First-principles data

Ca3MnSi2O8 (C2/c) / DFT (r2SCAN) / calculated band gap on the k-point mesh, which may exceed the true gap (0 if below 0.1 eV) 3.11 eV
Na2CrGeO5 (P2_12_12) / DFT (r2SCAN) / calculated band gap on the k-point mesh, which may exceed the true gap (0 if below 0.1 eV) 0.52 eV
Tb6Ni2Ga (Immm) / DFT-PBE (remark: 4f levels left out) / calculated band gap on the k-point mesh, which may exceed the true gap (0 if below 0.1 eV) 0.00 eV
CsGeVO4 (Pnma) / DFT (r2SCAN) / calculated band gap on the k-point mesh, which may exceed the true gap (0 if below 0.1 eV) 1.32 eV
Li6Cr2O7 (P21/c) / PBE+U / calculated band gap on the k-point mesh, which may exceed the true gap (0 if below 0.1 eV) 1.15 eV
NaSbCrO4 (P4322) / PBE+U / calculated band gap on the k-point mesh, which may exceed the true gap (0 if below 0.1 eV) 0.83 eV
Na4AgCoO4 (Pmn21) / DFT (r2SCAN) / calculated band gap on the k-point mesh, which may exceed the true gap (0 if below 0.1 eV) 0.71 eV
Ni2AgCu3F12 (Cmmm) / DFT (r2SCAN) / calculated band gap on the k-point mesh, which may exceed the true gap (0 if below 0.1 eV) 0.00 eV
CoVCrC2 (Pnnm) / DFT-PBE / calculated band gap on the k-point mesh, which may exceed the true gap (0 if below 0.1 eV) 0.00 eV
Gd2MnNiO6 (P2_1/c) / PBE+U / calculated band gap on the k-point mesh, which may exceed the true gap (0 if below 0.1 eV) 1.81 eV
CaErMn2O5 (Pmc2_1) / PBE+U (remark: 4f levels left out) / calculated band gap on the k-point mesh, which may exceed the true gap (0 if below 0.1 eV) 0.00 eV
Ca3Ni2Zn2Si4 (P-3m1) / DFT-PBE / calculated band gap on the k-point mesh, which may exceed the true gap (0 if below 0.1 eV) 0.00 eV